Calculated properties

gas-phase reaction [MoCl4]2 → 2 MoCl4
functional: a collision-limit estimate on r2SCAN-D4//PBE0-D3(BJ)
remark: not checked against measurements; a ground state's spin is unsure; at the collision or kT/h limit
log10 of the upper-bound first-order rate constant (s⁻¹) in the high-pressure limit at 200 °C: 13.0
log10 of the upper-bound first-order rate constant (s⁻¹) in the high-pressure limit at 300 °C: 13.1

gas-phase reaction TaCl2(OiPr)3 → TaCl2(OiPr)2 + OiPr
functional: a collision-limit estimate on r2SCAN-D4//PBE0-D3(BJ)
remark: not checked against measurements
log10 of the upper-bound first-order rate constant (s⁻¹) in the high-pressure limit at 200 °C: -25.3
log10 of the upper-bound first-order rate constant (s⁻¹) in the high-pressure limit at 300 °C: -17.3
log10 of the upper-bound first-order rate constant (s⁻¹) in the high-pressure limit at 400 °C: -11.6

the gas-phase reaction ZnF(OH) → Zn(OH) + F
functional: a collision-limit estimate on ωB97M(2)//PBE0-D3(BJ)
remark: not checked against measurements
log10 of the upper-bound first-order rate constant (s⁻¹) in the high-pressure limit at 200 °C: -39.3
log10 of the upper-bound first-order rate constant (s⁻¹) in the high-pressure limit at 300 °C: -29.5
log10 of the upper-bound first-order rate constant (s⁻¹) in the high-pressure limit at 400 °C: -22.6

gas-phase reaction YCp2(NHtBu) → YCp2 + NHtBu
functional: a collision-limit estimate on CCSD(T)//PBE0-D3(BJ)
remark: not checked against measurements; the program warned about an electronic state
log10 of the upper-bound first-order rate constant (s⁻¹) in the high-pressure limit at 200 °C: -23.2
log10 of the upper-bound first-order rate constant (s⁻¹) in the high-pressure limit at 300 °C: -15.6
log10 of the upper-bound first-order rate constant (s⁻¹) in the high-pressure limit at 400 °C: -10.2

gas-phase reaction CF → C + F
functional: a collision-limit estimate on ωB97M-V//PBE0-D3(BJ)
remark: not checked against measurements
log10 of the upper-bound first-order rate constant (s⁻¹) in the high-pressure limit at 200 °C: -45.8
log10 of the upper-bound first-order rate constant (s⁻¹) in the high-pressure limit at 300 °C: -35.1
log10 of the upper-bound first-order rate constant (s⁻¹) in the high-pressure limit at 400 °C: -27.5

gas-phase reaction TaBr4 → TaBr3 + Br
functional: a collision-limit estimate on ωB97M(2)//PBE0-D3(BJ)
remark: not checked against measurements; a ground state's spin is unsure
log10 of the upper-bound first-order rate constant (s⁻¹) in the high-pressure limit at 200 °C: -23.6
log10 of the upper-bound first-order rate constant (s⁻¹) in the high-pressure limit at 300 °C: -16.4
log10 of the upper-bound first-order rate constant (s⁻¹) in the high-pressure limit at 400 °C: -11.4

gas-phase reaction ReCp(CO)2(NH3) → ReCp(CO)2 + NH3
functional: a collision-limit estimate on PBE0-D3(BJ)
remark: not checked against measurements
log10 of the upper-bound first-order rate constant (s⁻¹) in the high-pressure limit at 200 °C: 0.0
log10 of the upper-bound first-order rate constant (s⁻¹) in the high-pressure limit at 300 °C: 3.1
log10 of the upper-bound first-order rate constant (s⁻¹) in the high-pressure limit at 400 °C: 5.2

gas-phase reaction ZrCl3(NMe2) → ZrCl3 + NMe2
functional: a collision-limit estimate on ωB97M(2)//PBE0-D3(BJ)
remark: not checked against measurements
log10 of the upper-bound first-order rate constant (s⁻¹) in the high-pressure limit at 200 °C: -23.1
log10 of the upper-bound first-order rate constant (s⁻¹) in the high-pressure limit at 300 °C: -15.8
log10 of the upper-bound first-order rate constant (s⁻¹) in the high-pressure limit at 400 °C: -10.6

the gas-phase reaction GaH3(NCMe) → GaH3 + MeCN, NCMe: acetonitrile
functional: a collision-limit estimate on CCSD(T)//PBE0-D3(BJ)
remark: not checked against measurements
log10 of the upper-bound first-order rate constant (s⁻¹) in the high-pressure limit at 200 °C: 9.9
log10 of the upper-bound first-order rate constant (s⁻¹) in the high-pressure limit at 300 °C: 11.1
log10 of the upper-bound first-order rate constant (s⁻¹) in the high-pressure limit at 400 °C: 11.8

gas-phase reaction [FeCl3]2 → 2 FeCl3
functional: a collision-limit estimate on ωB97M(2)//PBE0-D3(BJ)
remark: not checked against measurements; a ground state's spin is unsure
log10 of the upper-bound first-order rate constant (s⁻¹) in the high-pressure limit at 200 °C: 2.3
log10 of the upper-bound first-order rate constant (s⁻¹) in the high-pressure limit at 300 °C: 5.4
log10 of the upper-bound first-order rate constant (s⁻¹) in the high-pressure limit at 400 °C: 7.5

the gas-phase reaction NiCl2(SMe2) → NiCl2 + Me2S
functional: a collision-limit estimate on ωB97M(2)//PBE0-D3(BJ)
remark: not checked against measurements
log10 of the upper-bound first-order rate constant (s⁻¹) in the high-pressure limit at 200 °C: 4.4
log10 of the upper-bound first-order rate constant (s⁻¹) in the high-pressure limit at 300 °C: 6.6
log10 of the upper-bound first-order rate constant (s⁻¹) in the high-pressure limit at 400 °C: 8.1

gas-phase reaction MoI → Mo + I
functional: a collision-limit estimate on ωB97M-V//PBE0-D3(BJ)
remark: not checked against measurements
log10 of the upper-bound first-order rate constant (s⁻¹) in the high-pressure limit at 200 °C: -13.1
log10 of the upper-bound first-order rate constant (s⁻¹) in the high-pressure limit at 300 °C: -8.4
log10 of the upper-bound first-order rate constant (s⁻¹) in the high-pressure limit at 400 °C: -5.0

gas-phase reaction AlMe(NMe2)2 → AlMe(NMe2) + NMe2
functional: a collision-limit estimate on CCSD(T)//PBE0-D3(BJ)
remark: not checked against measurements
log10 of the upper-bound first-order rate constant (s⁻¹) in the high-pressure limit at 200 °C: -23.0
log10 of the upper-bound first-order rate constant (s⁻¹) in the high-pressure limit at 300 °C: -15.6
log10 of the upper-bound first-order rate constant (s⁻¹) in the high-pressure limit at 400 °C: -10.4

gas-phase reaction GaH2(OEt) → GaH(OEt) + H
functional: a collision-limit estimate on r2SCAN-D4//PBE0-D3(BJ)
remark: not checked against measurements
log10 of the upper-bound first-order rate constant (s⁻¹) in the high-pressure limit at 200 °C: -18.5
log10 of the upper-bound first-order rate constant (s⁻¹) in the high-pressure limit at 300 °C: -12.3
log10 of the upper-bound first-order rate constant (s⁻¹) in the high-pressure limit at 400 °C: -8.0

gas-phase reaction SeMe2 → SeMe + Me
functional: a collision-limit estimate on CCSD(T)//PBE0-D3(BJ)
remark: not checked against measurements
log10 of the upper-bound first-order rate constant (s⁻¹) in the high-pressure limit at 200 °C: -10.8
log10 of the upper-bound first-order rate constant (s⁻¹) in the high-pressure limit at 300 °C: -5.8
log10 of the upper-bound first-order rate constant (s⁻¹) in the high-pressure limit at 400 °C: -2.3

gas-phase reaction V(NtBu)Cl3 → V(NtBu)Cl2 + Cl
functional: a collision-limit estimate on PBE0-D3(BJ)
remark: not checked against measurements
log10 of the upper-bound first-order rate constant (s⁻¹) in the high-pressure limit at 200 °C: -18.7
log10 of the upper-bound first-order rate constant (s⁻¹) in the high-pressure limit at 300 °C: -12.3
log10 of the upper-bound first-order rate constant (s⁻¹) in the high-pressure limit at 400 °C: -7.8

gas-phase reaction Ga(nacnac)3 → Ga(nacnac)2 + nacnac, nacnac: N,N'-dimethyl-2,4-pentanediiminato
functional: a collision-limit estimate on ωB97M-V//PBE0-D3(BJ)
remark: not checked against measurements; the program warned about an electronic state
log10 of the upper-bound first-order rate constant (s⁻¹) in the high-pressure limit at 200 °C: -12.5
log10 of the upper-bound first-order rate constant (s⁻¹) in the high-pressure limit at 300 °C: -6.3
log10 of the upper-bound first-order rate constant (s⁻¹) in the high-pressure limit at 400 °C: -2.0

the gas-phase reaction Zr(vinyl)Cl3 → ZrCl3 + vinyl
functional: a collision-limit estimate on r2SCAN-D4//PBE0-D3(BJ)
remark: not checked against measurements
log10 of the upper-bound first-order rate constant (s⁻¹) in the high-pressure limit at 200 °C: -16.0
log10 of the upper-bound first-order rate constant (s⁻¹) in the high-pressure limit at 300 °C: -10.1
log10 of the upper-bound first-order rate constant (s⁻¹) in the high-pressure limit at 400 °C: -5.9

gas-phase reaction LaCp2(NH2) → LaCp2 + NH2
functional: a collision-limit estimate on ωB97M-V//PBE0-D3(BJ)
remark: not checked against measurements
log10 of the upper-bound first-order rate constant (s⁻¹) in the high-pressure limit at 200 °C: -28.1
log10 of the upper-bound first-order rate constant (s⁻¹) in the high-pressure limit at 300 °C: -20.4
log10 of the upper-bound first-order rate constant (s⁻¹) in the high-pressure limit at 400 °C: -14.9

gas-phase reaction Mo(NtBu)2Br2 → Mo(NtBu)2Br + Br
functional: a collision-limit estimate on r2SCAN-D4//PBE0-D3(BJ)
remark: not checked against measurements
log10 of the upper-bound first-order rate constant (s⁻¹) in the high-pressure limit at 200 °C: -22.2
log10 of the upper-bound first-order rate constant (s⁻¹) in the high-pressure limit at 300 °C: -15.3
log10 of the upper-bound first-order rate constant (s⁻¹) in the high-pressure limit at 400 °C: -10.4

gas-phase reaction [Ga(OtBu)3]2 → 2 Ga(OtBu)3
functional: a collision-limit estimate on ωB97M(2)//PBE0-D3(BJ)
remark: not checked against measurements
log10 of the upper-bound first-order rate constant (s⁻¹) in the high-pressure limit at 200 °C: -0.8
log10 of the upper-bound first-order rate constant (s⁻¹) in the high-pressure limit at 300 °C: 2.9
log10 of the upper-bound first-order rate constant (s⁻¹) in the high-pressure limit at 400 °C: 5.5

the gas-phase reaction GaF2(OH) → GaF2 + OH
functional: a collision-limit estimate on CCSD(T)//PBE0-D3(BJ)
remark: not checked against measurements
log10 of the upper-bound first-order rate constant (s⁻¹) in the high-pressure limit at 200 °C: -29.0
log10 of the upper-bound first-order rate constant (s⁻¹) in the high-pressure limit at 300 °C: -20.9
log10 of the upper-bound first-order rate constant (s⁻¹) in the high-pressure limit at 400 °C: -15.2

gas-phase reaction RhCp(CO)(PEt3) → RhCp(CO) + PEt3
functional: a collision-limit estimate on PBE0-D3(BJ)
remark: not checked against measurements; a ground state's spin is unsure
log10 of the upper-bound first-order rate constant (s⁻¹) in the high-pressure limit at 200 °C: -9.5
log10 of the upper-bound first-order rate constant (s⁻¹) in the high-pressure limit at 300 °C: -4.3
log10 of the upper-bound first-order rate constant (s⁻¹) in the high-pressure limit at 400 °C: -0.7

gas-phase reaction SiMe3(CH2Ph) → SiMe3 + CH2Ph
functional: a collision-limit estimate on r2SCAN-D4//PBE0-D3(BJ)
remark: not checked against measurements
log10 of the upper-bound first-order rate constant (s⁻¹) in the high-pressure limit at 200 °C: -13.6
log10 of the upper-bound first-order rate constant (s⁻¹) in the high-pressure limit at 300 °C: -7.8
log10 of the upper-bound first-order rate constant (s⁻¹) in the high-pressure limit at 400 °C: -3.7